When the (0001) face of Li2TlMgSbSe4 [R3m] is calculated with r2SCAN+rVV10, the surface energy is 0.30 J/m².
We ran r2SCAN+rVV10 on the (10-12) face of SF6 [P-3m1] (remark: perhaps lowered by a distortion) and found that its surface energy is 0.11 J/m².
When the (10-14) face of Sc15VReRu8Pt7 [R3m] is calculated with DFT (PBEsol), the surface energy is 2.01 J/m².
We ran r2SCAN meta-GGA on the (131) surface of BaSc2Te4 [Cmcm] and found that its surface energy is 0.38 J/m².
We ran r2SCAN meta-GGA on the (001) face of Hf2TiSi4SbSe [Amm2] and found that its surface energy is 0.18 J/m².
We ran r2SCAN+U on the (111) face of Co3O4 [Fd-3m] (remark: may be polar) and found that its surface energy is 2.37 J/m².
When the (100) face of Gd8AgGa7O24 [P21/m] is calculated with r2SCAN meta-GGA, the surface energy is 1.35 J/m².
We ran r2SCAN meta-GGA on the (100) surface of ZnTiN2 [Pna21] and found that its surface energy is 1.73 J/m².